DFT results

## TiCuIn (space group Cmcm)
r2SCAN results
mass density: 7.65 g/cm³
formation energy ΔE_cp relative to the most competing phases: 43 meV per atom
atomization energy per atom: 3.83 eV per atom
density of states at the Fermi level: 0.47 per eV per atom

## L12 Cu3Pd (space group Pm-3m)
r2SCAN results
mass density: 9.96 g/cm³
formation energy ΔE_cp relative to the most competing phases: -11 meV per atom
atomization energy per atom: 4.04 eV per atom
density of states at the Fermi level: 0.37 per eV per atom

## Bi5Sc6Te (space group C2/m)
r2SCAN results
mass density: 7.43 g/cm³
formation energy ΔE_cp relative to the most competing phases: 9 meV per atom
atomization energy per atom: 4.08 eV per atom
density of states at the Fermi level: 0.26 per eV per atom

## Ga2InAg3Se6 (space group I-4)
r²SCAN+rVV10 results
mass density: 5.71 g/cm³
formation energy ΔE_cp relative to the most competing phases: 1 meV per atom
atomization energy per atom: 3.38 eV per atom